Simulation summary

| Crystal | System | Theory | Remark | Result |
|---|---|---|---|---|
| zinc blende Al0.75Sc0.25N with La on 8.33% of the cation sites | stress-free, one quasi-random Al32Sc12La4N48 cell | DFT-r2SCAN | not checked against measurements | lattice parameter a 4.590 Å |
| bare Si(100), with buckled dimers (p(2×2)) | C atom (in CH3In; bonded to 3 H and In) of reacted InMe3 (split into CH3In (on Si) and 2 × CH3 (on Si)), coverage 0.85 per nm² | r2SCAN+rVV10 | other products may be lower | carbon–hydrogen bond length 1.09 Å; carbon–indium bond length 2.17 Å; z − z(top heavy atom of the adsorbate-free surface) 2.5 Å |